At the optB88-vdW level, a TiNb₂Mo(110) slab in Fm3̄m, cubic (4.5 Å thick film) shows an average DOS within approximately ±0.2 eV of the Fermi level of 1.391 states/eV per atom.

At the HSE level, RbFeS2O8 in P-3 (remark: not the ground state) shows a theoretical largest energy gap near the Fermi level of 3.707 eV, a theoretical electronic gap between occupied and empty levels of 3.707 eV and a highest spin moment of any atom of 4.247 Bohr magnetons.

According to r²SCAN, Au₆Cu in I4/mmm, tetragonal (remark: doubtful: the cells may differ in a second way, such as a distortion that only some of them made, so their differences needn't come from the stated change) has a mass density of 17.70 g/cm³, an average nearest-neighbour interatomic distance of 2.802 Å, a cell parameter a of 2.938 Å, a c-axis lattice parameter of 27.06 Å and an average distance from Au to its 12 nearest neighbors of 2.893 Å.

According to r2SCAN+SOC, Ba₃In₅ in P6₃/mmc, hexagonal has an average DOS within approximately ±0.4 eV of the Fermi level of 0.481 states/eV per atom.

According to PET-MAD-S 1.6 (machine-learned potential), Mg_Pd in Pd₂B in Pnnm, orthorhombic (1/16 substitution) has a substitution energy E_sub of 0.32 eV.

At the r²SCAN level, Pb_Au in Ca₂AuAg in Fm3̄m, cubic (1/8 substitution) shows an average DOS within approximately ±0.4 eV of the Fermi level of 0.553 states/eV per atom.

According to HSE, Ta_Ti (site 2 of 3) in Li₂Ti₆O₁₃ in C2/m, monoclinic (1/12 substitution) has a substitution energy E_sub of 1.28 eV.

At the GGA-PBEsol level, neutral V_Mo (site 1 of 5) in TaWMo₁₄ in P4/mmm, tetragonal (supercell size: 32 atoms) shows an average DOS within approximately ±0.4 eV of the Fermi level of 0.612 states/eV per atom.